{"compound": "reaction Ir(acac)(CO)2* → Ir(CH3C(O)CC(CH3)O)(CO)2* + H* on Ir(111) precovered with 7.4 O per nm²", "system": "1.61 nm² cell, acac: acetylacetonate", "method": "harmonic transition-state theory on RPBE//rev-vdW-DF2", "remark": "may be too fast, as any rise to the separated fragments isn't counted", "log10 of the reactive uptake coefficient at 300 °C, excluding site blocking by the layer": -28.7}
{"compound": "a-Si₃N₄ slab terminated by NH₂ (4.3 nm⁻²) and NH (4.3 nm⁻²)", "system": "reaction N-H* + Hf(MeCp)2Me2 → N-Hf(MeCp)2Me* + CH4 (Hf(MeCp)2Me2 = dimethylbis(methylcyclopentadienyl)hafnium) at a full inhibitor layer of acetylacetone (enol) (bound by Hacac + NH2* → C5H7O2* + NH3; 3.4 per nm²), less one molecule per cell,, 1.16 nm² supercell", "method": "rev-vdW-DF2//r²SCAN+rVV10", "remark": "not checked against measurements; its edge-sharing tetrahedra may be unusually reactive; one patch of a glass that a learned potential made; the slab has a lower form", "ETS relative to the separated reactants [eV]": 1.71, "Ea from the adsorbed state [eV]": 2.52, "ΔE‡ shift of the TS level by the inhibitor (inhibited − uninhibited, best site on each) [eV]": 1.48, "energy of the separated products relative to the separated reactants [eV]": -0.12}
{"compound": "HNEtMe adsorbed on amorphous Al2O3 with 7.2 OH per nm²", "system": "undissociated, 0.90 molecules/nm²", "method": "r²SCAN+rVV10", "remark": "one small patch, and a learned potential made the glass; the surface is metastable, as it has a lower form", "net charge of the adsorbed species by Bader partitioning [e]": 0.02, "vacuum-level change caused by the adsorbate [eV]": -0.61}
{"compound": "amorphous InGaZnO4 of low density (4.75 g/cm³)", "system": "O atom (bonded to 2 In and 1 Zn; 3.01 Å from the defect) at an O vacancy (charge +2; the missing O was bonded to 1 In and 2 Zn; nearest metals In at 2.3 Å, Zn at 2.5 Å, Zn at 2.8 Å, Ga at 3.2 Å and Ga at 3.4 Å)", "method": "r2SCAN", "remark": "such values missed their lab check; a learned potential made the glass", "¹⁷O QCC (C_Q) [MHz]": -4.46, "quadrupolar asymmetry": 0.69}
{"compound": "cubic boron arsenide", "system": "carbon at the boron position (C_B), charge +1, defect conc. 1E20 cm-3, w/o free-carrier scattering", "method": "HSE06 (partly with r²SCAN force constants) + T-matrix and Boltzmann transport", "remark": "the same calculation in r2SCAN missed its lab check on dopants that give free carriers", "lattice thermal conductivity at room temperature with a boundary scattering length of 20 nm [W/mK]": 24.6, "lattice thermal conductivity at room temperature with a boundary scattering length of 100 nm [W/mK]": 102, "lattice thermal conductivity at room temperature with a boundary scattering length of 1000 nm [W/mK]": 423}
{"compound": "SiCl* + * → Cl* + Si* on Rh(211), with * a surface site", "method": "harmonic transition-state theory on rev-vdW-DF2", "remark": "this method missed its lab check on barriers", "200 °C forward rate constant, log10(k/s⁻¹)": 7.4, "300 °C forward rate constant, log10(k/s⁻¹)": 8.3, "400 °C forward rate constant, log10(k/s⁻¹)": 8.9, "log10 of the site-normalized backward rate constant in s⁻¹ at unit coverages, 300 °C": 4.8}
{"compound": "amorphous In-Ga-Zn-O (In:Ga:Zn = 1:3:6)", "system": "O atom (bonded to 1 In, 1 Ga and 1 Zn; 3.62 Å from the defect) at interstitial H (charge +1; as a hydroxyl; nearest metals Zn at 2.5 Å, In at 2.5 Å, Zn at 2.8 Å, In at 2.8 Å and Zn at 2.8 Å)", "method": "LAK on r²SCAN geometries", "remark": "such values missed their lab check; a learned potential made the glass", "¹⁷O QCC (C_Q) [MHz]": 3.67}
{"compound": "substitutional tungsten on an nickel site in a-Ni₆₀Nb₄₀", "system": "arithmetic mean over sites", "method": "r2SCAN", "remark": "not checked against measurements; a learned potential made the glass; only 1 site gave a value; sites were chosen for an easy hop of the host's atom", "dopant–vacancy pair binding energy, adjacent Ni vacancy, positive if attractive [eV]": -0.18, "energy barrier for hopping into an adjacent Ni vacancy [eV]": 0.12}
{"compound": "ligand-exchange equilibrium [SiO(OH)₃]⁻ + C₄H₆O₅ ⇌ [Si(C₄H₄O₅)(OH)₃]⁻ + H₂O in water", "system": "ligand, in any protonation state: L-malate", "method": "DLPNO-CCSD(T)/CBS//B3LYP-D4 plus ωB97M-V/SMD solvation with no outer waters", "remark": "not checked against measurements, and ωB97M-V/SMD's mean absolute error on binding constants is 8.1 log units", "logarithm of the equilibrium constant (log_10 K) at 25 °C": 9.9}
{"compound": "(benzene)(1,3-cyclohexadiene)ruthenium adsorbed on Ru(0001), with a full layer of H in fcc hollows", "system": "undissociated, 0.99 molecules/nm²", "method": "vdW-DF2", "remark": "not checked against measurements", "adsorption energy (negative if bound) [eV]": -0.59}
{"compound": "bixbyite In2O3", "space_group": "Ia-3", "system": "Ca migration by the vacancy mechanism, path: the lowest for long-range travel, on In's site, paired with a vacancy of In, charge -4", "method": "PBEsol", "remark": "the pair may not be bound; a rival form or path lies close; not checked against measurements", "pressure derivative of the migration barrier, dE_m/dP [Å³]": -0.6, "strain derivative of the migration barrier for biaxial strain in the (001) plane (tensile positive), minimum over orientations [meV/%]": -57, "rate of change of the diffusion barrier with equibiaxial tensile strain in the (001) plane, highest value over orientations [meV/%]": 98, "smallest signed change in migration barrier per unit tensile strain over all orientations, uniaxial stress along [110] [meV/%]": -35, "(∂Em/∂ε)_max over orientations, uniaxial stress along [110], tension positive [meV/%]": 91}
{"compound": "wurtzite GaN", "space_group": "P63mc", "system": "Ca migration by the vacancy mechanism, path: the lowest for long-range travel within one plane, on Ga's site, paired with a vacancy of Ga, charge -4", "method": "HSE06", "remark": "the pair may not be bound; a rival form or path lies close; not checked against measurements", "pressure derivative of the migration barrier, dE_m/dP [Å³]": -2.9, "dE_m/dε for in-plane biaxial strain, (001) plane (ε > 0 in tension) [meV/%]": 44, "smallest signed change in migration barrier per unit tensile strain over all orientations, uniaxial stress along [100] [meV/%]": -71, "(∂Em/∂ε)_max over orientations, uniaxial stress along [100], tension positive [meV/%]": 124}